First-principles data

crystal; symmetry; case; method; density [g/cm³]; mean distance to the nearest neighbour [Å]; lattice constant a [Å]; lattice constant c [Å]; mean distance from Rb to its 12 nearest neighbours [Å]; mean distance from Cs to its 12 nearest neighbours [Å]
rhombohedral SnRbCsCl₆; R3̄m, rhombohedral; 2 + 2 superlattice; DFT-PBEsol; 3.420; 2.706; 7.231; 35.37; 3.607; 3.623